Calculated properties

[DFT (LDA)] ScMg (space group P4/mmm, #123) (remark: doubtful: the cell and its end members may not have kept one structure): alloy formation energy referenced to the P63/mmc phases of scandium and magnesium = -25.95 meV per atom